The (110) surface of Zr2W3Re (Pmma) was studied in r2SCAN meta-GGA, where its specific surface energy equals 3.30 J m⁻².
Within G0W0 with spin-orbit coupling, Ac3SbTe3 (P213) is found to have a computed E_gap of 1.46 eV.